First-principles data

BiIn2SbTe6 [Cm], sheet, 1 layer by r²SCAN+rVV10 (remark: doubtful) => electron affinity 5.17 eV
CaAl2Si2 [P-3m1], (11-20) surface, 8.3 Å film by GGA-PBEsol => electron affinity 3.57 eV
GeSe6Sn2 [P-31m], two-dimensional crystal, 2-layer-thick film by PBE+D3(BJ) => electron affinity 5.44 eV
baddeleyite-type O2Ti, (010) facet, thickness t = 4.9 Å by GGA-PBE => electron affinity 3.80 eV; vs experiment: O2Ti (rutile, P42/mnm): electron affinity = 3.9 eV (approximate)